| Formula | Space group | System | Theory | Result |
|---|---|---|---|---|
| cubic ordered Ga0.875Al0.125As | F-43m, #216 | point defect Pd_Al, alloy with an ordered atomic arrangement | HSE06 | nearest-neighbour Pd–As distance, charge state -2 2.42 Å; Pd displacement from the ideal lattice site, charge state -2 0.08 Å |
| monoclinic As2Te3 | - | point defect Pd_i | DD-RSH-CAM | nearest-neighbour Pd–As distance, charge state +1 2.47 Å; nearest-neighbour Pd–As distance, charge state 0 2.46 Å |
| CuAu-ordered Ga0.5Al0.5As | P-4m2, #115 | point defect Pd_Ga, alloy with an ordered atomic arrangement | DD-RSH-CAM | nearest-neighbour Pd–As distance, charge state -2 2.44 Å; Pd displacement from the ideal lattice site, charge state -2 0.04 Å |